WSi<sub>2</sub>C<sub>3</sub> (P3m1) by hybrid DFT (HSE06) -> D(E) averaged from about 0.4 eV below to about 0.4 eV above E<sub>F</sub> 0.210 states/eV per atom
LiScPdSn (F-43m), Pb<sub>Sn</sub> defect, sublattice concentration 1/8 by hybrid DFT (HSE06) (remark: doubtful: it includes the strain energy of another functional's geometry) -> ΔE<sub>sub</sub> 0.69 eV